Computed values

According to r²SCAN, As1 Hf4 P1 Te4 (C2/m) (remark: doubtful: it includes the strain energy of another functional's geometry) has an energy relative to the composition-weighted average of Hf2PTe2 and Hf2AsTe2 in their R-3m forms of 0.744 meV/atom.